[r2SCAN] Na3CuTi2S6 (space group C2/m, #12): electron density-of-states effective mass = 6.6 m0, effective density of states for electrons at T = 300 K = 4.2e+20 per cm³, ΔE to next CB = 0.00 eV, m_h = 1.1 m0, m*_DOS,h = 1.8 m0, hole effective density of states (Nv) at 300 K = 6e+19 per cm³
[HSE06] LiTbTe2 (space group P-3m1, #164) (remark: 4f levels left out): calculated minimum direct band gap = 2.30 eV, calculated fundamental gap including spin–orbit effects = 1.15 eV, calculated spin-orbit-corrected direct band-gap energy = 2.08 eV
[r2SCAN+rVV10] Tl4ZrS4 (space group P-1, #2): E(VB) − E(VB−1) = 0.01 eV
[r2SCAN] barium pyrophosphate (Ba2P2O7) (space group P1, #1): electron density-of-states effective mass = 1.3 m0, effective density of states for electrons at T = 300 K = 3.6e+19 per cm³, ΔE to next CB = 0.34 eV, m_h = 11 m0, m*_DOS,h = 11 m0, hole effective density of states (Nv) at 300 K = 8.6e+20 per cm³
[r2SCAN] Ba3GaSn2O9 (space group P-3m1), 119Sn Mössbauer spectrum: Sn isomer shift relative to CaSnO3 or SnO2 = 0.06 mm/s, Sn Mössbauer ΔE_Q = 0.01 mm/s, principal EFG component V_zz at the Sn site = -0.148 ×10²¹ V/m², Sn-site field-gradient asymmetry parameter = 0.00
[r2SCAN] LiPd2In (space group I4/mmm, #139): average Bader volume per Li atom = 3.2 Å³, average Bader volume per Pd atom = 20.8 Å³, average Bader volume per In atom = 17.1 Å³
[r2SCAN+rVV10] Ag2HgGeTe2Se2 (space group Fmm2, #42): position of the reflectivity dip = 530 nm, R at the reflectance dip = 27 %
[r2SCAN] SrNiAgGe2 (space group I-4m2, #119): occupation n_4p per Ge atom = 3.4, normalized first moment of the occupied Ge 4p projected density of states about E_F = -2.84 eV
[r2SCAN] Rb2Ni3S4 (space group Fmmm, #69): second-order elastic constant C11 = 77.4 GPa, second-order elastic constant C12 = 38.2 GPa, second-order elastic constant C13 = 12.0 GPa, second-order elastic constant C22 = 80.2 GPa, second-order elastic constant C23 = 12.8 GPa, second-order elastic constant C33 = 27.8 GPa
[r2SCAN+U] SrCu3Hf4O12 (space group Im-3): volume = 11.7 Å3/atom
[r2SCAN] Ac2Sc2Ge2C (space group I4/mmm, #139): D(E_F) with spin-orbit interaction = 0.07 per eV per atom
[r2SCAN] Sr2CuTaS5 (space group Cmc21, #36): electronic DOS at the Fermi energy = 0.091 per eV per atom